DFT results

| Crystal | Space group | Case | Functional | Remark | Result |
|---|---|---|---|---|---|
| trigonal Mo3CrGa2C2 | P3m1, no. 156 | - | DFT (r2SCAN) | - | T_Curie 396 K; magnetic transition temperature (MFA) 847 K; θCW 847 K; spin wave stiffness D 202 meV Å²; exchange stiffness 1.9 pJ/m |
| Sm11Ni4In9 | Cmmm | - | DFT (r2SCAN) | - | formation energy -0.60 eV atom⁻¹ |
| rhombohedral MgZr2C | R3m, no. 160 | - | DFT (r2SCAN) | - | energy above hull (E_hull) 33 meV per atom; cohesive energy of the solid 5.70 eV atom⁻¹; density of states at the Fermi level 0.46 per eV per atom; bare electronic specific heat coefficient γ 4.32 mJ/(mol K²); mass per unit volume 4.75 g/cc |
| gamma-brass Ir2Zn11 | - | 193Ir nuclear gamma resonance (NGR) spectrum | DFT (r2SCAN) | - | quadrupolar splitting for Ir -0.68 mm/s; Vzz at the Ir nucleus -4.40 ×10²¹ V/m²; electric field gradient asymmetry η at the iridium nucleus 0.00 |
| triclinic AgCuBrCl2 | P-1, no. 2 | - | r2SCAN+rVV10 shifted to the HSE06 gap | - | direct absorption coefficient at 589 nm 7.7 per μm |
| Ba2Rh3Ir2B4 | Fmmm | - | DFT (r2SCAN) | - | unsigned quadrupole coupling constant (QCC) of Ir 679 MHz; highest NQR transition frequency for Ir 339 MHz |
| tetragonal FeCu2Al3 | P4/mmm, no. 123 | - | r2SCAN + SOC | - | μ_orb of Fe (spins ∥ c) 0.024 μ_B; mL(Fe) with spins along the a direction 0.024 μ_B |
| rhombohedral ScInO3 | R-3, no. 148 | native scandium interstitial, at the defect's most favorable μ limit | r2SCAN with HSE06 band edges | further charges may be stable | energy of formation for net charge +1 with the electron chemical potential at the VBM 1.95 eV |
| Li2B6O9F2 | Cc | electrons | r2SCAN + SOC | - | S (600 K, doping 1e+21 cm⁻³) -27 uV/K |
| tetragonal Zr2MoCo | P4/mmm, no. 123 | - | r2SCAN + SOC | - | magnetocrystalline anisotropy energy per unit volume -0.080 MJ/m³; E_MAE -0.035 meV per magnetic atom |
| monoclinic ZnBeTe2 | Cm, no. 8 | - | r2SCAN+rVV10 | - | one-dimensional r.m.s. amplitude of vibration of beryllium atoms at 0 K 0.071 Å |
| tetragonal Mn2Co2Pd2GaAl | P-4m2, no. 115 | - | r2SCAN + SOC | - | μ_orb of Pd (spins ∥ c) 0.015 μ_B; mL(Pd) with spins along the a direction 0.015 μ_B |
| TiNbMn2 | P4/mmm | - | DFT (r2SCAN) | - | energy above hull (E_hull) 50 meV per atom |
| rhombohedral BaLa2Ru | R3m, no. 160 | - | DFT (r2SCAN) | - | Fermi-level spin polarization -1 % |
| orthorhombic La3CuO2S3 | Pnma, no. 62 | fluorine replacing sulfur, growth environment most conducive to this defect, lattice site 4c (0.09, 0.25, 0.43) | r2SCAN with HSE06 band edges | further charges may be stable | energy of formation for net charge +1 with the electron chemical potential at the VBM 0.30 eV |
| orthorhombic CaZnO2 | Pna2_1, no. 33 | - | DFT (r2SCAN) | - | root-mean-square displacement of oxygen atoms along a at 298 K 0.100 Å; O rms displacement from equilibrium along b, ⟨u_b²⟩^(1/2), at 298 K 0.098 Å; root-mean-square displacement of oxygen along the c axis at 298 K 0.121 Å |